Calculated properties

We ran r²SCAN on an O atom (bonded to 2 In and 2 Zn; 2.75 Å from the defect) at an O vacancy holding two H (charge 0; as two H on metals; the missing O was bonded to 3 In and 1 Zn; nearest metals In at 2.1 Å, In at 2.3 Å, Zn at 2.3 Å, In at 2.4 Å and Zn at 2.9 Å) in amorphous InGaZnO4 (remark: such values missed their lab check; a learned potential made the glass; includes a lasting rearrangement of the glass) and found that its ¹⁷O C_Q is -3.93 MHz and its η (EFG) is 0.87.